Simulation summary

P for Si in plane 2 (site 1, with 1 Ti and 4 Si as neighbours) at a contact of amorphous Ti0.50Si0.50 on Si, sample 7 by PET-MAD (a learned potential, unrelaxed) → segregation energy from the bulk -0.0433 eV
(10-14) grain boundary in Ru with O in hole 1 and O in hole 2 and C in hole 3 by PET-MAD (a learned potential) → segregation energy per defect -1.16 eV, boundary energy -0.452 J/m², excess volume 0.906 Å
O adlayer on a monolayer Al film atop Cu on Pt(111) under an imposed strain of -3% by r²SCAN (our DFT code, free layers: 2, k points: 12, layers: 4, spin orbit: False) → O adsorption energy at 1/4 ML -4.28 eV, O adsorption energy from 1/4 to 1/2 ML -4.51 eV
a Σ5(310) grain boundary in Co with B in hole 1 and B in hole 3 by PET-OMATPES (a learned potential) → segregation energy per defect -2.06 eV, boundary energy -1.94 J/m², excess volume 0.633 Å
oxygen diffusion via Si⁰–Si²⁺–CH2, with CH2 on one O site, in SiO2/Si(001) interface model A (entry 12: d(Si–Si) = 2.33 Å, ∠Si–O–Si = 138°) by HSE06 → energy change in the hop 1.25 eV, migration barrier 3.53 eV
rhodium (111) surface with adsorbed O atoms by HSE06 (our DFT code, free layers: 2, k points: 12, layers: 4) → O adsorption energy at 1/4 ML -1.83 eV, change in work function at 1/4 ML 0.95 eV
a Σ5(210) grain boundary in Cu with its roomy atom taken out, in a 2-fold cell by LDA (SIESTA, on a learned potential's structure, single-ζ) → specific resistance 0.2957 fΩ m²
C hopping along C(for Si²⁺)-C(for O)-C(for Si³⁺) at a Si(111)/SiO2 interface, model A (across 38: Si-O-Si 154°) by r²SCAN (VASP, on a learned potential's structure) → energy change in the hop -0.000800 eV, migration barrier 3.21 eV
atomic oxygen on a -1% strained Th(111) surface by PET-MAD (a learned potential) → O adsorption energy at 1/4 ML -6.32 eV, O adsorption energy from 1/4 to 1/2 ML -6.37 eV, O adsorption energy from 1/2 to 1 ML -6.42 eV, upright O vibration at 1/4 ML 366 cm⁻¹
Σ9(221) boundary in copper with carbon in interstices 1 and 3 and the host atoms at the spacious and tightly packed sites replaced by carbon and sulfur respectively by PET-MAD (a learned potential) → segregation energy per defect -0.57 eV, boundary energy -1.03 J/m², excess volume 2.26 Å
rubidium migration step along an O-Si⁴⁺-O unit with 115° and 123° Si-O-Si bridges in the amorphous SiO2 network (structure D, around site 16) by r²SCAN (CP2K, relaxed) → formation energy relative to the atom in crystalline Si -3.80 eV, energy change in the hop -1.28 eV
elementary B diffusion step along Si⁰→Si²⁺→O at the rough interface of SiO2 with (001)-oriented silicon (entry 27, 2.45 Å Si–Si bond, 142° Si–O–Si angle) by PET-MAD (a learned potential) → formation energy relative to the atom in crystalline Si 1.55 eV, energy change in the hop -0.00891 eV
a Σ9(221) grain boundary in Cu with S for its roomy atom, in a 2-fold cell by PET-MAD (a learned potential) → segregation energy per defect -0.41 eV, boundary energy 0.705 J/m², excess volume 0.603 Å
O_ads on Pt(111) (O2 dose 30 L, dosing temperature 700 K) by kinetic Monte Carlo on the mean of r²SCAN and BEEF-vdW (remark: a saddle wasn't confirmed) → oxygen coverage 0.005 ML
W Σ3(112) GB with two H interstitials (sites 1 and 3) by LDA (CP2K, on a learned potential's structure) → specific resistance 1.131 fΩ m²
O_ads on V(110) (O2 dose 1000 L, dosing temperature 250 K) by kinetic Monte Carlo on PET-MAD (a learned potential) → oxygen coverage 0.93 ML
B-for-Si substitution at plane 3, site 1 (4-fold coordinated by Si) in a-Ti0.33Si0.67-on-Si contact sample 4 by a tunnelling model on r²SCAN (VASP, relaxed) → log10 of the contact resistivity in Ω cm² -9.44
substitutional Sn on Si site 1 (3 Ge and 1 Si neighbours) in plane 2 of the a-Ti0.50(Si,Ge)0.50/Si0.5Ge0.5 contact (wide sample 1) by PET-MAD (a learned potential, unrelaxed) → segregation energy from the bulk -0.00391 eV
a Σ5(310) grain boundary in Mo with C in hole 1 and C in hole 2 and O for its tight atom by PET-MAD (a learned potential) → segregation energy per defect -1.32 eV, excess volume 1.47 Å
Ru (10-14) GB containing a vacancy at its loose site by PET-MAD (a learned potential) → segregation energy per defect -0.203 eV, boundary energy 2.72 J/m², excess volume 0.686 Å
H2(HO)Si-OH by CCSD(T) at the basis limit → Si-O bond energy 5.714 eV, reaction energy with an F atom -1.212 eV
Se for Si in the film (site 2, with 2 Ti, 1 Ge and 2 Si as neighbours) at a contact of amorphous Ti0.50(Si,Ge)0.50 on Si0.5Ge0.5, wide sample 1 by PET-MAD (a learned potential, unrelaxed) → segregation energy from the bulk -2.15 eV
a Σ7(123) grain boundary in Mo with C in hole 3 by PET-MAD (a learned potential) → segregation energy per defect -1.37 eV, boundary energy 0.562 J/m², excess volume 0.397 Å
S-doped Mo Σ13(320) GB (S_Mo at the tight site) by LDA (SIESTA, on a learned potential's structure, basis: double-ζ polarised) → specific resistance 0.7923 fΩ m²